Calculated properties

Compound  Symmetry  System  Functional  Remark  Substitutional energy [eV]
AlNi3Ca2Si4  P-4m2  Tl-for-Al substitution (Tl_Al), on 1 of 4 sublattice sites  SCAN+rVV10  doubtful: it includes the strain energy of another functional's geometry  1.71
stannite ZnCu2SiTe4  -  Ir-for-Zn substitution (Ir_Zn), on 1 of 4 sublattice sites  PBEsol  doubtful  1.94
Zn8S5Se3  Pmm2  Al-for-Zn substitution (Al_Zn) (site 4 of 5), on 1 of 16 sublattice sites  r²SCAN+SOC  doubtful: it includes the strain energy of another functional's geometry  1.33
perovskite CdCsF3  -  Mg-for-Cd substitution (Mg_Cd), on 1 of 7 sublattice sites  MACE-MPA-0 (machine-learned potential)  -  -3.61